First-principles data

1. β-K2Te2 in P63/mmc: r2SCAN+rVV10 incompressibility 15 GPa
2. CoSiP in Pmn2<sub>1</sub>, orthorhombic: r²SCAN incompressibility 169 GPa
3. Hf<sub>3</sub>Re<sub>3</sub>B<sub>2</sub>As in P-6, hexagonal: r²SCAN incompressibility 243 GPa
4. rubidium thallium aluminum fluoride (Rb<sub>2</sub>Tl<sub>2</sub>Al<sub>3</sub>F<sub>13</sub>) in P2<sub>1</sub>/m, monoclinic: r2SCAN+rVV10 incompressibility 31 GPa
5. manganese silicide (Mn<sub>3</sub>Si) in Fm-3m, cubic: GGA-PBE incompressibility 212 GPa
6. LaReN3 in R-3c: r²SCAN incompressibility 267 GPa
7. Tl<sub>2</sub>HgGeTe<sub>4</sub> in I-42m, tetragonal: r2SCAN+rVV10 incompressibility 28 GPa
8. Ba-Ir-Zn compound BaIr<sub>2</sub>Zn<sub>3</sub> in P6/mmm, hexagonal: r²SCAN incompressibility 108 GPa
9. niobium platinum silicide (NbPtSi) in Pnma, orthorhombic: GGA-PBE incompressibility 216 GPa
10. Cs<sub>2</sub>NiH<sub>6</sub>Kr in Fm-3m, cubic, spin-restricted: r2SCAN+rVV10 incompressibility 18 GPa
11. niobium chromium boride (Nb<sub>2</sub>CrB<sub>6</sub>) in P6/mmm, hexagonal: r²SCAN incompressibility 264 GPa
12. Re-Ni-Os compound Re<sub>2</sub>NiOs in Cmcm, orthorhombic: r²SCAN incompressibility 371 GPa
13. CoAu2Ga6 in I4/mmm: r²SCAN incompressibility 103 GPa
14. hafnium palladium germanide (HfPdGe) in P6<sub>3</sub>mc, hexagonal: r²SCAN incompressibility 146 GPa
15. Zr2Co2In in P4/mbm, no spin: r²SCAN incompressibility 144 GPa
16. cerium platinum phosphide (CePtP) in P6<sub>3</sub>/mmc, hexagonal: r²SCAN incompressibility 115 GPa
17. rubidium aluminum fluoride (RbAlF<sub>4</sub>) in P-62m, hexagonal: r2SCAN+rVV10 incompressibility 44 GPa
18. MoNiP in P-62m: r²SCAN incompressibility 257 GPa
19. barium thorium arsenide (BaThAs<sub>2</sub>) in Fd-3m, cubic: r2SCAN+rVV10 incompressibility 64 GPa
20. Na2(OH)I in C2/c: GGA-PBE incompressibility 8 GPa
21. Mg-Au compound Mg<sub>3</sub>Au in P6<sub>3</sub>/mmc, hexagonal: r²SCAN incompressibility 64 GPa
22. gadolinium rhodium silicide (GdRh<sub>3</sub>Si<sub>2</sub>) in P6/mmm, hexagonal: r²SCAN incompressibility 188 GPa
23. Tm2Ni9Be8 in R-3m: GGA-PBE incompressibility 142 GPa
24. HgB<sub>2</sub>O<sub>3</sub>F<sub>2</sub> in Cm, monoclinic: r2SCAN+rVV10 incompressibility 54 GPa
25. praseodymium nickel germanide (PrNi<sub>2</sub>Ge<sub>2</sub>) in P4/nmm, tetragonal: GGA-PBE incompressibility 115 GPa
26. RbTiO<sub>2</sub>F in Pmm2, orthorhombic: r²SCAN incompressibility 59 GPa
27. Th-Re-Os compound Th<sub>2</sub>ReOs<sub>3</sub> in Amm2, orthorhombic: r²SCAN incompressibility 211 GPa
28. Cs2PdF4 in P4/mmm: r2SCAN+rVV10 incompressibility 22 GPa
29. lead magnesium titanium oxide (PbMgTi<sub>2</sub>O<sub>6</sub>) in R-3, rhombohedral: r2SCAN+rVV10 incompressibility 61 GPa
30. La3Ta2N6 in I4/mmm: r²SCAN incompressibility 172 GPa
31. scandium uranium hafnium nitride (Sc<sub>2</sub>UHfN<sub>4</sub>) in I4/mmm, tetragonal: r²SCAN incompressibility 218 GPa
32. Eu<sub>2</sub>ReC<sub>3</sub>H in Immm, orthorhombic: r²SCAN incompressibility 121 GPa